{"formula": "BaSiS3", "sg": "Pnma", "xc": "r2SCAN", "magnetization M [μB per atom]": 0.00}
{"formula": "Pa2ZrN3", "sg": "Immm", "case": "(011) surface", "xc": "r2SCAN", "adsorption energy of the undissociated N2 molecule with the r²SCAN meta-GGA [eV]": -3.73}
{"formula": "tetragonal HfTa2Hg", "sg": "P4/nmm", "case": "(001) face", "xc": "r2SCAN", "workfunction [eV]": 4.28}
{"formula": "tetragonal BaScHf2N4", "sg": "P4/nmm", "case": "(001) face", "xc": "r2SCAN", "surface energy γ [J m⁻²]": 0.55}
{"formula": "HfNi2Zn3", "sg": "P6/mmm", "case": "(10-10) surface, no spin", "xc": "r2SCAN", "surface energy γ [J m⁻²]": 1.69}
{"formula": "monoclinic NiRh3O8", "sg": "P2", "xc": "r2SCAN", "G [GPa]": 102, "Young's modulus [GPa]": 262}
{"formula": "tetragonal NiPdBe", "sg": "P4/nmm", "xc": "r2SCAN+rVV10", "formation energy from the elements [eV atom⁻¹]": -0.34}
{"formula": "monoclinic Pr3SiBr5", "sg": "C2/m", "xc": "r2SCAN+rVV10", "volumetric mass density [g/cm^3]": 4.72, "E_compound − E_competing phases [meV atom⁻¹]": 167}
{"formula": "NaSr2(SO4)(SeO4)(OH)", "sg": "P3121", "case": "(10-12) surface", "xc": "r2SCAN", "VBM depth below vacuum [eV]": 5.83}
{"formula": "tetragonal Y19Hf2N23", "sg": "P4/mmm", "xc": "r2SCAN", "formation energy from the elements [eV atom⁻¹]": -1.84}
{"formula": "tetragonal LuScTi4Ni8Pd10", "sg": "P4/mmm", "xc": "r2SCAN", "G [GPa]": 85, "Young's modulus [GPa]": 220}
{"formula": "trigonal Cs2Ba2Mn3TeO12", "sg": "P-3m1", "xc": "r2SCAN+U", "volumetric mass density [g/cm^3]": 5.44, "E_compound − E_competing phases [meV atom⁻¹]": 70}
{"formula": "hexagonal InAlSe3", "sg": "P61", "case": "(11-20) face, against: water", "xc": "band alignment (HSE06, as a correction to r2SCAN+rVV10)", "remark": "about 0.4 eV more on a face of like energy", "HSE06 driving force for photocatalytic H₂ evolution at pH 7 [eV]": 0.22, "minimum HSE06 band-edge margin of the lowest-energy surface for straddling the water redox potentials at neutral pH [eV]": 0.22}
{"formula": "cubic KBaHfNbO6", "sg": "F-43m", "case": "ion: H, by: interstitial, directions: 3", "xc": "a search for hops corrected in HSE06 (with a learned potential, which alone relaxed some or all structures)", "Em (H_i, 3D, HSE06) [eV]": 0.59}
{"formula": "orthorhombic LaPtIn2", "sg": "Cmcm", "case": "(112) face", "xc": "r2SCAN", "workfunction [eV]": 3.67}
{"formula": "FeB-type MnB", "sg": "Pnma", "experimental value": "saturation moment per atom = 0.96 μB (0 K)", "xc": "r2SCAN", "magnetization M [μB per atom]": 1.04}